First-principles data

r2SCAN predicts that La<sub>3</sub>Ag<sub>4</sub>Si<sub>4</sub> (Immm) has a plasma frequency of 2.61 eV, a rms Fermi velocity of 4.50 ×10⁵ m/s, a resistivity times mean free path of 35.2 ×10⁻¹⁶ Ω m², a lowest plasma frequency of 1.93 eV, a highest plasma frequency of 3.40 eV and a resistivity times mean free path along best axis of 22.6 ×10⁻¹⁶ Ω m².
r2SCAN+rVV10 gives CsAlP<sub>2</sub>Se<sub>2</sub>S<sub>5</sub> (C2) a mean electron mass of 1.20 electron masses.